Calculated properties

According to r²SCAN with independent particles and HSE06's gap, α-mercurous molybdate has a Abbe number of 9.7, a spread of the onset of absorption between polarisations of 0.22 eV, an electronic permittivity by independent particles of 5.72, a limiting solar efficiency of a film 500 nm thick of 3.5 % and an absorption coefficient at 589 nm of 0.00 per μm.
At the r²SCAN+rVV10 level, Ba₃CdTe₅ (P6₃/m) shows a net magnetic moment of 0.0 μB/atom.
According to r2SCAN meta-GGA, Be₅GeAs₂Se₄ (P-4m2) has an electronic permittivity by r2SCAN of 6.94.
According to HSE06 hybrid DFT, MgBeTe₂ (Pna2₁) has a net magnetic moment of 0.0 μB/atom.
According to r²SCAN+rVV10, from the Fermi surface, Dy₆MgSc₂HfS₁₄ (P2/m) has a mean plasma frequency of 1.84 eV.
At the r2SCAN meta-GGA level, CaO2 (Cmce) shows a net magnetic moment of 0.0 μB/atom.
According to r2SCAN meta-GGA, the (310) facet of inverse perovskite Sc₃AlN has a surface energy of 1.9 J/m2.
According to r2SCAN meta-GGA, ScW₂B₄ (Immm) has a shear modulus of 241 GPa and a Young's modulus of 568 GPa.
According to r²SCAN+rVV10, the (10-17) facet of GaSiPSe (R3m) (remark: may be polar) has a surface energy of 0.7 J/m2.
According to Boltzmann equation in r²SCAN+rVV10, MgAl2SiP4 (Pmc21) has a share of the lattice thermal conductivity that is tunnelling between modes at 300 K by the Boltzmann equation in r2SCAN of 1.26 %, a ratio of the best direction's lattice thermal conductivity to the worst's at 300 K by the Boltzmann equation in r2SCAN of 1.07, a lattice thermal conductivity in its worst direction at 300 K by the Boltzmann equation in r2SCAN of 28.04 W/(m K), a mean width of the phonons, as a share of their frequency, at 300 K by the Boltzmann equation in r2SCAN of 0.44 % and a mean lattice thermal conductivity in r2SCAN with dispersion forces at 300 K of 29.2 W/(m K).
At the r²SCAN+U level, ZnNi₄O₈ (Imm2) shows a formation energy of -1.0 eV/atom.
At the r²SCAN+U+rVV10 level, V₂IClF₄ (Pmma) shows a bulk modulus of 34 GPa.
At the r²SCAN+rVV10 level, the (201) facet of stibnite antimony sulfide (Pnma) shows a surface energy of 0.3 J/m2.
According to DFT (PBEsol), Sr₉O₇ (R-3m) has a formation energy of -2.4 eV/atom.
According to r2SCAN meta-GGA, AlHfNbO₆ (P2₁/c) has a bulk modulus of 139 GPa.
At the PBEsol with the coupling to phonons level, Mo₇Si (Pm-3) shows a Sommerfeld coefficient γ of 33.28 mJ/(mol K²).